Q: What does ωB97M-V//ωB97X-D3(BJ) give for the gas-phase dissociative electron attachment e⁻ + AlH(NMe3) → AlH⁻ + NMe3 (remark: not checked against measurements)?
A: The 0 K thermochemical limit for the reaction is 0.62 eV.

Task: estimate the B2GP-PLYP-D3(BJ)//ωB97X-D3(BJ) result for the gas-phase dissociative ionization e⁻ + BBr3 → BBr2 + Br⁺ + 2 e⁻ (remark: not checked against measurements).
Answer: 0 K thermochemical limit for the reaction 15.86 eV

Task: estimate the r²SCAN-D4//ωB97X-D3(BJ) result for the gas-phase dissociative electron attachment e⁻ + InEt2 → InEt + C2H5⁻ (remark: not checked against measurements).
Answer: 0 K thermochemical limit for the reaction 1.33 eV

Task: estimate the r²SCAN-D4//ωB97X-D3(BJ) result for the gas-phase dissociative electron attachment e⁻ + SbF3 → SbF2 + F⁻ (remark: not checked against measurements).
Answer: 0 K thermochemical limit for the reaction 1.69 eV

Q: What does r²SCAN-D4//ωB97X-D3(BJ) give for the gas-phase dissociative electron attachment e⁻ + AsH2(SMe) → AsH2 + SMe⁻ (remark: not checked against measurements)?
A: The 0 K thermochemical limit for the reaction is 0.67 eV.

Task: estimate the r²SCAN-D4//ωB97X-D3(BJ) result for the gas-phase dissociative electron attachment e⁻ + SiCl3(OSiMe3) → SiCl2(OSiMe3)⁻ + Cl (remark: not checked against measurements).
Answer: 0 K thermochemical limit for the reaction 2.39 eV

Q: What does ωB97M-V//ωB97X-D3(BJ) give for the gas-phase dissociative electron attachment e⁻ + NiO(OH) → NiO + OH⁻ (remark: not checked against measurements)?
A: The 0 K thermochemical limit for the reaction is 1.78 eV.

Q: What does CCSD(T)//ωB97X-D3(BJ) give for the gas-phase dissociative ionization e⁻ + pyrazole → C3H3N2⁺ (SMILES C1=C[N]N=C1) + H + 2 e⁻?
A: The 0 K thermochemical limit for the reaction is 14.19 eV.

Task: estimate the B2GP-PLYP-D3(BJ)//ωB97X-D3(BJ) result for the gas-phase ion-pair formation e⁻ + InOBr → InO⁺ (as loosely held pieces) + Br⁻ + e⁻ (remark: not checked against measurements).
Answer: 0 K thermochemical limit for the reaction 8.44 eV

Task: estimate the r²SCAN-D4//ωB97X-D3(BJ) result for the gas-phase dissociative ionization e⁻ + HfI3 → HfI2⁺ + I + 2 e⁻ (remark: not checked against measurements; includes a large, rough spin-orbit shift).
Answer: 0 K thermochemical limit for the reaction 10.97 eV

Task: estimate the ωB97M-V//ωB97X-D3(BJ) result for the gas-phase dissociative electron attachment e⁻ + RhClBr → RhCl + Br⁻ (remark: not checked against measurements).
Answer: 0 K thermochemical limit for the reaction -0.78 eV

Task: estimate the ωB97M-V//ωB97X-D3(BJ) result for the gas-phase dissociative electron attachment e⁻ + HNEt2 → CH3CHNHCH2CH3 + H⁻ (parent molecule: diethylamine) (remark: not checked against measurements).
Answer: 0 K thermochemical limit for the reaction 3.08 eV